Simulation summary

amorphous SiO2 slab bearing 4.1 OH per square nanometer of surface, band of the symmetric C-H stretch of CH2 bonded to two C (mixed with the symmetric C-H stretch of CH3 bonded to C; one mode per cell) at the reacting site after the step O-H* + O-Si(nPr)Cl2* → (O)2Si(nPr)Cl* + HCl (earlier: Si(nPr)Cl3 binds at O-H and loses Cl as HCl), simulation cell of 1.5 nm² by rev-vdW-DF2 (remark: not checked against measurements; one small patch, and a learned potential made the glass; the product may have lower forms) -> infrared intensity (per cell, field normal to the surface) 16 km/mol
Si(001)-2×1 surface without adsorbates, band of the antisymmetric Si-H stretch of SiH2 bonded to Ge and Si (mixed with the Si-H stretch of SiH2 bonded to Si; one mode per cell) at the reacting site after the step Si2H6(g) → Si2H5* + H* (at the two atoms of one dimer (bare Si and bare Ge)), simulation cell of 2.4 nm² by rev-vdW-DF2 (remark: not checked against measurements; the product may have lower forms) -> infrared intensity (per cell, field normal to the surface) 2.4 km/mol
NH2/NH-terminated β-Si3N4(0001) (6.0 NH2 nm⁻², 6.0 NH nm⁻²), band of the N-H stretch of NH bonded to two Si (one mode per cell) at the reacting site after the step N-H* + Hf(OMe)4 → N-Hf(OMe)3* + MeOH, simulation cell of 1.5 nm² by PBEsol (remark: not checked against measurements; the product may have lower forms) -> infrared intensity (per cell, field normal to the surface) 4.3 km/mol
pristine m-HfO2(-111) surface, band of the antisymmetric Hf-O stretch of O bonded to three Hf (mixed with the antisymmetric Hf-O stretch of O bonded to two Hf; skeletal bend at Hf bonded to seven O; one mode per cell) at the reacting site after the step HfCl3* → HfCl2* + Cl* (earlier: HfCl4 dissociates at its bond to Cl), simulation cell of 1.3 nm² by PBEsol (remark: not checked against measurements; the product may have lower forms; less sure, as it couples to atoms that were held) -> infrared intensity (per cell, field normal to the surface) 3.2 km/mol
bare molybdenum (110) substrate, band of the symmetric C-H stretch of CH2 bonded to C and Ru (mixed with the antisymmetric C-H stretch of CH3 bonded to C; 2 modes per cell) at the reacting site after the step Ru(dmbd)(CO)3 → Ru(dmbd)(CO)2* + CO* (dmbd = 2,3-dimethylbutadiene), simulation cell of 1.1 nm² by PBEsol (remark: not checked against measurements; the product may have lower forms) -> infrared intensity (per cell, field normal to the surface) 3.6 km/mol